Computed values

We ran HSE06 hybrid DFT on interstitial Pt in 4H-SiC (space group P63mc) (4H polytype, charge -1, spin 1/2, about C1 symmetry, nucleus: Si with 4 C at 1.84 to 1.89 Å, 2.98 Å from the atom with the most spin) (remark: rough, as it's sensitive to the k-mesh; the isotropic part lacks core polarization) and found that its ²⁹Si isotropic hyperfine coupling constant is -21.1 MHz and its silicon-29 dipolar hyperfine coupling constant (A∥ − A_iso)/2 is -1.59 MHz. We ran DD-PBE0 on HSE06 geometries on a defect pair of substitutional Al and substitutional Te (Al_Si–Te_Si) in Si (silicon) (charge 0, spin 1/2, about C3v symmetry, nucleus: Si with 4 Si at 2.35 to 2.36 Å, 5.76 Å from the atom with the most spin, mean of 6 alike) (remark: the cell is far too small for this state; the isotropic part lacks core polarization) and found that its ²⁹Si isotropic hyperfine coupling constant is -21.0 MHz and its silicon-29 dipolar hyperfine coupling constant (A∥ − A_iso)/2 is -0.34 MHz.